Calculations on thermal ALD of Ti5Si3 on Si/Ti-terminated Ti5Si3(0001) from Ti(CH3)2Cp2, then SiH3N(CH3)2 (doses: 10 Pa for 2 s then 100 Pa for 10 s, with 5 s purges) with a mean-field microkinetic model on r2SCAN+rVV10//rev-vdW-DF2 (worse than guessing on published processes) (remark: this model missed its lab check; the model has no sink for the precursor's carbon, so any that stays limits growth; no growth of Ti5Si3, with solid SiC favoured; that may be false, as this functional puts deposition too far uphill) yield a net Si deposition per ALD cycle at 300 °C of 0.00 atoms/nm², a net Ti deposition per ALD cycle at 300 °C of 0.00 atoms/nm², a net Si deposition per ALD cycle at 400 °C of 0.00 atoms/nm² and a net Ti deposition per ALD cycle at 400 °C of 0.00 atoms/nm².